BaAg<sub>2</sub>MnV<sub>2</sub>O<sub>8</sub> (space group P-3, #147), transition: either; HSE06 fit to orders; MFA critical temperature from a fit to magnetic orderings calculated with HSE06: 3.0 K; Curie–Weiss temperature Θ<sub>CW</sub> from a spin-model fit to HSE06 energies of magnetic orders: 3 K; magnon bandwidth from HSE06 energy mapping: 0.000 meV